| crystal | space group | case | functional | result |
|---|---|---|---|---|
| trigonal Ge2Sn | No. 156 | - | PBE | cell volume per atom 27.9 A^3/atom |
| Pt3PdGeSi3 | Pm | +1% biaxial strain in the (010) plane, other dimensions held | rev-vdW-DF2 | calculated bandgap 0.00 eV |